Si(100)-(2×1) with one Si–OH and one Si–H per dimer and all Si–OH sites along the same edge of the row, reaction O-H* + SiMe3(NMe2) → O-SiMe3* + HNMe2 (SiMe3(NMe2) = (dimethylamino)trimethylsilane), 1.18 nm² periodic slab model; HSE06-D3(BJ)//r2SCAN+rVV10 (remark: r2SCAN+rVV10 missed its lab check on barriers); transition-state energy relative to the adsorbed state 0.60 eV; TS energy relative to separated reactants -0.25 eV
α-cristobalite SiO2(101) with 4.9 single silanols per nm², reaction O-SiH(NMe2)2* → O-SiH(NMeCH2)* + HNMe2 (hydrogen transfer between ligands; following O-H* + SiH(NMe2)3 → O-SiH(NMe2)2* + HNMe2; the grafted Si is bonded to one O of the surface), 1.63 nm² cell; ωB97M-V//r2SCAN+rVV10 (remark: not checked against measurements; a lower path may exist); E_act 2.70 eV
clean TiN(100) surface, reaction [C6H13S]* + MoCl5 → Cl* + [C6H13S]MoCl4 at a full inhibitor layer of hexanethiol (bound by HexSH → C6H13S* + ½ H2; 5.6 per nm²), 1.78 nm² periodic slab model; rev-vdW-DF2//r2SCAN+rVV10 (remark: not checked against measurements; a higher saddle may lie on the way; from a constrained structure, not a true saddle; the adsorbed precursor is ionized, so this holds only at about one per cell); transition-state energy relative to the adsorbed state 2.77 eV
amorphous Si3N4 with surface densities of 4.3 NH2 and 4.3 NH per nm², reaction N-H* + Si2H6 → N-SiH2(SiH3)* + H2, 1.16 nm² periodic slab model; HSE06-D3(BJ)//r2SCAN+rVV10 (remark: r2SCAN+rVV10 missed its lab check on barriers; a lower path may exist; its edge-sharing tetrahedra may be unusually reactive; one patch of a glass that a learned potential made; the slab has a lower form); transition-state energy relative to the adsorbed state 1.37 eV; TS energy relative to separated reactants 0.72 eV